Simulation summary

Calculations on 4-atom antimony cluster on the (111) surface of platinum (unreacted with the surface) with PBEsol (remark: the same calculation in r2SCAN+rVV10 missed its lab check; a larger cell may hold a lower, longer shape) yield an energy of the heaped or upright form less the flat-lying form of 2.81 eV.